Ti2SnGeO8 [P-1]
functional: PBEsol
volume: 10.6 Å3/atom

C3GeSi3Sn [P3m1, No. 156]
functional: LDA
DOS near E_F (about ±0.2 eV): 0.138 states/eV per atom

SSe [P4/mmm, No. 123]
functional: PBEsol
volume: 19.1 Å3/atom

zinc blende GeSi [F-43m, No. 216]
functional: GFN1-xTB (tight binding)
bulk modulus: 76 GPa

MoWHO5 [Imm2], far pair
functional: PBE+rVV10L+U
remark: doubtful
highest spin moment of any atom: 0.236 μ_B

TaAs2 [C2/m], (100) surface, 12.3 Å film
functional: HSE06
calculated E_gap: 0.00 eV

AgO2Y [P6_3/mmc, No. 194], neutral Cu interstitial, 32-site supercell, all Δμ = 0 relative to the elemental phases
functional: PBE
remark: doubtful: it includes the strain energy of another functional's geometry
defect formation enthalpy ΔH_f: 2.31 eV

TiO2 [Pnma], (001) surface, 18.0 Å film
functional: LDA+U
calculated direct band gap: 2.917 eV
measured: bulk TiO2 (anatase, I41/amd): smallest direct gap = 3.5 eV